{"formula": "CsAu₃S₂", "sg": "P3̄m1, No. 164", "xc": "HSE06, on r2SCAN's cells", "HSE06 gap's slope with the logarithm of the volume [eV]": 2.67, "HSE06 gap's slope with pressure [meV per GPa]": -234.9}